{"formula": "Sr3MgAl8", "sg": "R3m", "case": "Tl incorporated on the Al sublattice (Tl_Al) (site 2 of 4), sublattice concentration 1/32", "xc": "OFR2", "remark": "doubtful: it includes the strain energy of another functional's geometry", "ΔE_sub [eV]": 0.2}
{"formula": "Mg3CdTe4", "sg": "P-4m2", "case": "Se substituting for Te (next to 2 Cd and 2 Mg), 1 in 16", "xc": "HSE06", "remark": "doubtful: it includes the strain energy of another functional's geometry", "ΔE_sub [eV]": -0.5}
{"formula": "FrAlGe", "sg": "P4/nmm", "case": "Si substituting for Ge, 1 in 8", "xc": "r2SCAN", "lattice parameter along the a axis [Å]": 4.336, "lattice constant c [Å]": 10.13, "average distance from the impurity site to the 4 nearest atoms [Å]": 2.583, "lattice volume change on a per-atom basis [%]": -0.206}
{"formula": "Pb2Sn4S3Se3", "sg": "P-3m1", "xc": "HSE06", "remark": "doubtful: it includes the strain energy of another functional's geometry", "enthalpy of formation [eV atom⁻¹]": -0.4}
{"formula": "CsAlTe2", "sg": "C2/c", "xc": "r2SCAN", "θD from elastic constants [K]": 113.5}
{"formula": "CsYMnBr6(11-20)", "sg": "P312", "case": "7.0 Å thin film", "xc": "EV93", "largest local magnetic moment (spin contribution) [μB]": 4.395}
{"formula": "Y6MoO12", "sg": "R-3", "case": "La incorporated on the Y sublattice (La_Y), 8.33% La doping", "xc": "DD-r2SCANH", "calculated largest energy gap near the Fermi level [eV]": 4.509, "calculated E_gap (HOMO-LUMO) [eV]": 4.509}
{"formula": "Pb4SSe2Te", "sg": "P2/m", "case": "neutral Te antisite on the Pb site (Te_Pb) (next to 1 S, 3 Se and 2 Te), 32 atoms per supercell, pure elements as reference", "xc": "LDA", "ΔEf [eV]": 1.7}
{"formula": "Nb2CN", "sg": "P-6m2", "case": "As substituting for N (site 2 of 2), 1 in 12", "xc": "HSE06", "remark": "doubtful: it includes the strain energy of another functional's geometry", "ΔE_sub [eV]": 4.3}
{"formula": "MoN", "sg": "P3m1", "case": "Bi substituting for Mo, 1 in 18", "xc": "GAM", "remark": "doubtful: it includes the strain energy of another functional's geometry", "ΔE_sub [eV]": 3.6}
{"formula": "NiAs-type magnesium telluride", "case": "vanadium incorporated on the Mg sublattice, sublattice concentration 1/36", "xc": "N12", "total spin magnetic moment of the cell [μB]": 3, "largest local magnetic moment (spin contribution) [μB]": 2.477}
{"formula": "ScBiO4(001)", "sg": "P2/c", "case": "5.3 Å thin film", "xc": "HSE06", "ionization energy [eV]": 8.1}
{"formula": "CoTeBr", "sg": "C2/m", "case": "sheet, 2-layer stack", "xc": "rVV10", "ionization energy [eV]": 5.2}
{"formula": "double perovskite strontium aluminum tantalate", "sg": "Fm-3m", "xc": "MS1", "calculated largest energy gap near the Fermi level [eV]": 3.959, "calculated E_gap (HOMO-LUMO) [eV]": 3.959}
{"formula": "VMo2CrN4", "sg": "P3m1", "xc": "PBEsol", "near-Fermi-level density of states (DOS, window half-width ≈ 0.2 eV) [states/eV per atom]": 0.414, "VRH shear modulus G [GPa]": 255.0, "E_VRH [GPa]": 622.9, "elastic constant C11 [GPa]": 661.1, "elastic constant C12 [GPa]": 185.7, "elastic constant C13 [GPa]": 213.4}
{"formula": "YFeSi", "sg": "P4/nmm", "case": "(100) surface, 6.0 Å film", "xc": "AM05", "near-Fermi-level density of states (DOS, window half-width ≈ 0.2 eV) [states/eV per atom]": 1.011, "spin polarization P close to the Fermi level [%]": -27.27, "largest local magnetic moment (spin contribution) [μB]": 1.329}
{"formula": "Sc3RuGa2Al3", "sg": "P-62m", "xc": "MACE-MPA-0 (machine-learned potential)", "enthalpy of formation [eV atom⁻¹]": -0.7}
{"formula": "SnPt3S4Se4", "sg": "Cm", "case": "sheet, 1L", "xc": "HSE12+SOC", "remark": "doubtful", "CBM depth below vacuum [eV]": 4.6}
{"formula": "SrCo2GeN(100)", "sg": "Cmcm", "case": "5.8 Å thin film", "xc": "PBEsol", "specific surface energy [J/m2]": 1.6}
{"formula": "Mg5Ag4Zn(110)", "sg": "P4/mmm", "case": "9.4 Å thin film", "xc": "r2SCAN", "remark": "doubtful", "work function [eV]": 4.0}
{"formula": "Cs2RbI3(100)", "sg": "Immm", "case": "10.6 Å thin film", "xc": "SevenNet-0 (machine-learned potential)", "specific surface energy [J/m2]": 0.1}
{"formula": "MnCuGa(11-20)", "sg": "P-6m2", "case": "6.1 Å thin film", "xc": "BEEF-vdW", "near-Fermi-level density of states (DOS, window half-width ≈ 0.2 eV) [states/eV per atom]": 0.634, "spin polarization P close to the Fermi level [%]": -38.24, "largest local magnetic moment (spin contribution) [μB]": 3.371}
{"formula": "Hf2ZrTi2S10", "sg": "P3m1", "case": "Cl incorporated on the S sublattice (Cl_S) (site 8 of 10), sublattice concentration 1/30", "xc": "MACE-MPA-0 (machine-learned potential)", "remark": "doubtful: it includes the strain energy of another functional's geometry", "ΔE_sub [eV]": -0.5}
{"formula": "Fe4Co5Al3", "sg": "Imm2", "xc": "HSE06", "remark": "doubtful", "V/N [Å³/atom]": 12}
{"formula": "ScSeS", "sg": "P-1", "xc": "PBEsol", "enthalpy of formation [eV atom⁻¹]": -1.5}
{"formula": "HfTi3Ge2Si6", "sg": "C2", "case": "Sb incorporated on the Ge sublattice (Sb_Ge) (10-fold site), sublattice concentration 1/6", "xc": "r2SCAN+SOC", "remark": "doubtful: it includes the strain energy of another functional's geometry", "ΔE_sub [eV]": 0.7}
{"formula": "lutetium pyrosilicate", "sg": "C2/m", "case": "Nb incorporated on the Si sublattice (Nb_Si), sublattice concentration 1/6", "xc": "HSE06", "lattice parameter along the a axis [Å]": 6.735, "lattice parameter b [Å]": 8.978, "lattice constant c [Å]": 4.845, "average distance from the impurity site to the 4 nearest atoms [Å]": 1.911, "lattice volume change on a per-atom basis [%]": 3.201}
{"formula": "La2ZnCrO6", "sg": "R-3", "case": "(11-20) surface, 5.5 Å film", "xc": "HSE06", "ionization energy [eV]": 6.0}
{"formula": "Y6As2PS3", "sg": "P-1", "case": "Se incorporated on the S sublattice (Se_S) (site 2 of 2), sublattice concentration 1/9", "xc": "HISS", "near-Fermi-level density of states (DOS, window half-width ≈ 0.4 eV) [states/eV per atom]": 0.258}
{"formula": "PdAgSn2(10-10)", "sg": "P-3m1", "case": "10.8 Å thin film", "xc": "r2SCAN", "near-Fermi-level density of states (DOS, window half-width ≈ 0.2 eV) [states/eV per atom]": 0.530}
{"formula": "AlSCl", "sg": "P21/m", "case": "neutral Cl vacancy, 48-atom cell", "xc": "optB88-vdW", "total spin magnetic moment of the cell [μB]": 1, "largest local magnetic moment (spin contribution) [μB]": 0.673}
{"formula": "hafnium oxide(010)", "sg": "C2/m", "case": "11.8 Å thin film", "xc": "WC", "ionization energy [eV]": 6.5}